Computed values

Compound & Space group & Case & Functional & Remark & Stiffness of the softest long-wavelength acoustic wave (at 17.5% tensile strain) [GPa] & Stiffness of the softest long-wavelength acoustic wave (at 20% tensile strain) [GPa] \\
\hline
aluminum & Fm$\bar{3}$m & stretched along [111] with all other stress components relaxed to a constant 4 GPa hydrostatic pressure, stress and strain in excess of their hydrostatic values & r2SCAN & past the first instability in r2SCAN & 4.8 & 0.0 \\